Compound  Symmetry  Method  Result
Sc4RuRh  P4/mmm  DFT-r2SCAN  interband contribution to ε2 at 3 eV 12; interband contribution to ε2 at 5 eV 9.8
Sc2InS  R-3m  DFT-r2SCAN  interband contribution to ε2 at 0.5 eV 33; interband contribution to ε2 at 0.75 eV 27; interband contribution to ε2 at 1 eV 25; interband contribution to ε2 at 1.25 eV 22; interband contribution to ε2 at 1.5 eV 20; interband contribution to ε2 at 2 eV 20
Fr3NaCl4  Amm2  r²SCAN+rVV10  E_form -2.2 eV per atom
ScTeSe  Cmcm  r²SCAN+rVV10  colour parameter L* 67; a* -4; CIE 1976 b* coordinate 3; CIELAB chroma C* 5
K2ScNp3O12  C2/m  r²SCAN+U  largest sphere-integrated spin magnetic moment 0.96 μB; mean spin splitting ⟨ΔEs⟩ of the filled bands (topmost 1 eV) 0.020 eV; splitting between spin-up and spin-down bands averaged over the bottom 1 eV of empty states 0.022 eV; min E(other magnetic orders) − min E(altermagnetic orders) -0.1 meV per magnetic atom
thiodithiazyl dichloride  P21  r²SCAN+rVV10  mean N Bader volume 16.2 Å3; mean S Bader volume 17.4 Å3; mean Cl Bader volume 29.9 Å3
ThCoGa4  Cmcm  DFT-r2SCAN  electric field gradient Vzz at Th 20.1 ×10²¹ V/m²; ηQ(Th) 0.38; absolute value of the nuclear quadrupole coupling constant of thorium 1508 MHz; highest-frequency Th NQR line 440 MHz; electric field gradient Vzz at Co -2.46 ×10²¹ V/m²; ηQ(Co) 0.18
Ba2ZnGe  P21/m  DFT-r2SCAN  modulus of rigidity 13.4 GPa; elastic modulus 33.7 GPa; Poisson's coefficient ν 0.26; D_calc 4.92 g/cm^3; K 21.9 GPa; A^U 1.0
Y2TiMoO8  I-4  r²SCAN+SOC  spin-orbit-induced spin splitting in the valence band 0.00 meV; conduction-band spin splitting 0.00 meV
NaAgThBr6  P42nm  r²SCAN+rVV10  electric field gradient Vzz at Th -3.77 ×10²¹ V/m²; ηQ(Th) 0.74; absolute value of the nuclear quadrupole coupling constant of thorium 284 MHz; highest-frequency Th NQR line 78.4 MHz
ZrRuRhZn  Pmmm  DFT-r2SCAN  unscreened free-electron (Drude) plasma energy 4.67 eV; minimum unscreened ħω_p over polarizations 4.33 eV; energy of the lowest plasmon mode 13.61 eV; fraction of incident sunlight absorbed by an opaque specimen 46 %; daylight transmission at 10 nm thickness 18 %; hyperbolic spectral bandwidth Δ(ħω) 0.00 eV
Cs4KPu3O12  Immm  DFT-r2SCAN  total spin moment M_spin with spin–orbit coupling (SOC) 2.73 μB per formula unit
Rb4Sr3UO8  R-3m  r²SCAN shifted to the HSE06 gap  calculated offset of the absorption onset above the band gap 0.10 eV; photon energy at which the direct absorption coefficient reaches 10 μm⁻¹ 4.99 eV; α at 589 nm (direct transitions only) 0.00 per μm; ideal solar cell efficiency for a 0.5 μm thick absorber with direct absorption only 5.2 %
Ag2PtBr8  C2/m  DFT-HSE06  calculated direct gap Eg^dir 2.02 eV; calculated electronic band gap Eg with SOC included 1.84 eV; calculated lowest direct energy gap with spin–orbit effects 1.98 eV
ferric molybdate  P-1  r²SCAN+U  elastic constant C24 -0.3 GPa; elastic constant C25 12.4 GPa; elastic constant C26 -8.3 GPa; elastic constant C34 -0.9 GPa; elastic constant C35 15.1 GPa; elastic constant C36 -2.5 GPa
C14H13Ag2NO5P2  P-1  DFT-HSE06  calculated direct gap Eg^dir 4.19 eV; calculated electronic band gap Eg with SOC included 4.09 eV